{"compound": "intermediate in the aqueous cleavage of the Si-Si bond of Si(OH)3-SiH3 (a cluster model of silicon) by HF with H3O⁺", "system": "3 further explicit waters, etchant at 1 mol/L, its parts already together, associative path; at this point: adduct", "method": "ωB97M-V/SMD//B3LYP-D4", "WBI(Si–Si_leaving)": 0.89, "intrinsic atomic orbital partial charge on the central silicon atom [e]": 1.56, "net atomic charge of the leaving Si from IAO population analysis [e]": 0.28, "Wiberg bond index (WBI) for the new Si-F bond": 0.45}